Computed values

A Gd-on-Si substitution (Gd_Si) in 4H-carborundum (4H polytype, quasicubic silicon site, -1 charge state, defect density 1 × 10²⁰ cm⁻³, without phonon-electron scattering, orientational average) was studied in HSE06 (partly with r²SCAN force constants) + T-matrix and Boltzmann transport (remark: the same calculation in r2SCAN missed its lab check on dopants that give free carriers; the defect's scattering is probably a little low; from a small supercell, whose images affect the defect strongly), where its lattice thermal conductivity κL at 200 K equals 177 W/mK, its lattice thermal conductivity κL at 400 K equals 112 W/mK and its lattice thermal conductivity κL at 600 K equals 84.3 W/mK.

Within PBEsol (partly with r²SCAN force constants) + T-matrix and Boltzmann transport, a Cr-on-Al substitution (Cr_Al) in wurtzite aluminium nitride (space group P63mc) (orientation-averaged, defect charge +1, spin moment 2 μB, concentration 1·10²⁰ cm⁻³, neglecting scattering by free electrons and holes) (remark: the same calculation in r2SCAN missed its lab check on dopants that give free carriers; the defect's scattering is probably a little low; leaves out scattering by the defect's spin or reorientation) is found to have a lattice thermal conductivity κL at 200 K of 301 W/mK, a lattice thermal conductivity κL at 400 K of 140 W/mK and a lattice thermal conductivity κL at 600 K of 93.1 W/mK.